Calculated properties

| Formula | Space group | Case | Method | Remark | Result |
|---|---|---|---|---|---|
| ZrTiCr₂Ge₂ | P2₁/m | - | r²SCAN | - | mass density 6.61 g cm⁻³; energy relative to the most stable decomposition products 48 meV atom⁻¹; cohesive energy of the solid 4.69 eV/atom; density of states at the Fermi level 0.54 per eV per atom |
| Cu₂AuSn (001) surface | Pmmn | - | GGA-PBEsol | - | work function Φ 4.48 eV |
| Na₉Fe₄VMo₅O₂₈ | R3m | - | r2SCAN+U | - | mass density 3.78 g cm⁻³; energy relative to the most stable decomposition products 35 meV atom⁻¹ |
| LaTh2Os2Ga2 | Immm | - | r²SCAN | - | B0 104 GPa |
| tetradymite (Bi₂Te₂S) | R-3m | - | rev-vdW-DF2 | - | ΔHf -0.30 eV/atom |
| LaAg₅In₂ | C2/m | - | r²SCAN | - | magnetization M 0.00 μB per atom |
| Ca₄TiO₅ | R-3m | - | r²SCAN | the magnetic order is undecided | magnetization M 0.00 μB per atom |
| AgRuTaO₅ | P2₁/c | - | r²SCAN | - | energy relative to the most stable decomposition products 47 meV atom⁻¹; density of states at the Fermi level 0.08 per eV per atom |
| K₁₃Fe₁₇O₃₂ | I-4 | - | HSE | the magnetic order is undecided | magnetization M 0.08 μB per atom |
| AgRuO(PO4) | Pnna | - | r2SCAN+rVV10 | - | largest local moment 1.04 μB; μ0M 0.00 T |
| Ca2SnS4 | Cmmm | - | r2SCAN+rVV10 | - | shear modulus of elasticity 31 GPa; modulus of elasticity 76 GPa |
| SrSnSb2 | C2/m | no spin | r²SCAN | - | mass density 5.49 g cm⁻³; cohesive energy of the solid 3.14 eV/atom; density of states at the Fermi level 0.164 per eV per atom |
| Co₂TiIn | Fm-3m | - | r²SCAN | - | shear modulus of elasticity 90 GPa; modulus of elasticity 224 GPa |
| KRuO₃ | R-3 | - | r²SCAN | - | largest local moment 1.37 μB; μ0M 0.00 T; energy of the lowest non-ferromagnetic order relative to the ferromagnetic state -262 meV per magnetic atom |
| In4W8O27 | Cmm2 | - | B3LYP | - | computed band gap 2.41 eV |
| CrRhSn₂ | Amm2 | - | r²SCAN | - | largest local moment 3.18 μB; μ0M 0.00 T; absolute spin polarisation at the Fermi level 0.00 %; energy of the lowest non-ferromagnetic order relative to the ferromagnetic state -167 meV per magnetic atom |
| Cu₂GeSb₂S₆ | Cm | - | HSE | - | computed direct band gap 1.88 eV; computed band gap with SOC 1.71 eV |
| SiOF₂ | Ama2 | - | r²SCAN | - | mass density 2.56 g cm⁻³; energy relative to the most stable decomposition products -9 meV atom⁻¹; cohesive energy of the solid 5.58 eV/atom |
| SnIr₂O₇ | P2₁/c | - | HSE06+D3 | - | largest local moment 0.62 μB; μ0M 0.00 T; energy of the lowest non-ferromagnetic order relative to the ferromagnetic state -119 meV per magnetic atom |
| ThCuAsSe | Pnma | - | r²SCAN | - | magnetization M 0.00 μB per atom |
| Mg2ZrO3 | I-4m2 | - | r²SCAN | - | computed band gap 0.00 eV |
| Sr4SnO5 | P-1 | - | r²SCAN | - | mass density 5.13 g cm⁻³; energy relative to the most stable decomposition products 109 meV atom⁻¹; cohesive energy of the solid 5.07 eV/atom |
| Ta₂MoN₅ | Pnma | - | r²SCAN | - | mass density 11.28 g cm⁻³; energy relative to the most stable decomposition products 224 meV atom⁻¹; cohesive energy of the solid 6.48 eV/atom; density of states at the Fermi level 0.22 per eV per atom |
| CrTc2O2F7 | C2/c | (100) surface | r²SCAN | may be polar | surface formation energy 1.01 J/m2 |
| Mo₃PN₄ | P-31m | - | r2SCAN+rVV10 | - | ΔHf -0.56 eV/atom |
| Cu₂TaO₄ | P2₁/c | - | r2SCAN+rVV10 | - | atomic volume 13.4 A^3/atom |
| TiTaReAu | P4/nmm | - | GGA-PBEsol | - | atomic volume 16.2 A^3/atom |
| CdI2-type PdTe₂ | - | - | r²SCAN | - | highest Γ-point phonon frequency without LO–TO splitting 179 1/cm |
| CuRu2O6 | Pbcn | - | r2SCAN+U | - | energy relative to the most stable decomposition products 9 meV atom⁻¹ |
| CoPd3Ge2 | P-62m | compare: mixture | RPBE | - | volume calculated with the RPBE functional 15.06 A^3/atom; ΔEf (RPBE) -0.353 eV/atom; highest RPBE on-site magnetic moment 1.04 μB |
| HfTe₃ | P2₁/m | - | optB86b-vdW | - | ΔHf -0.63 eV/atom |
| Cr₃Th₄N₈ | I4/mmm | - | GGA-PBEsol | - | atomic volume 12.6 A^3/atom |